## wurtzite ZnO (space group P6_3mc), nearest-neighbor Na_Zn–N_O pair, charge -1, spin 1/2, about C3v symmetry, nucleus: Zn with 1 N at 1.93 Å and 3 O at 1.98 to 2.01 Å, 1.93 Å from the atom with the most spin, mean of 3 alike
DFT-HSE06 results
remark: the isotropic part lacks core polarization
isotropic ⁶⁷Zn hyperfine coupling a: -27.5 MHz
axial ⁶⁷Zn hyperfine coupling b (A∥ = a + 2b): -2.15 MHz

## InGaZnO4 (space group P2/m), W on In's site next to Zn on Ga's site, Ga and Zn ordered in rows, charge 0, spin 1, on the In site with 6 O at a mean 2.19 Å, about Cs symmetry, nucleus: Zn with 4 O at 1.97 to 2.07 Å, part of the defect, 3.62 Å from the atom with the most spin
DFT-HSE06 results
remark: sensitive to the k-mesh; the isotropic part lacks core polarization
isotropic ⁶⁷Zn hyperfine coupling a: 2.03 MHz
axial ⁶⁷Zn hyperfine coupling b (A∥ = a + 2b): 0.15 MHz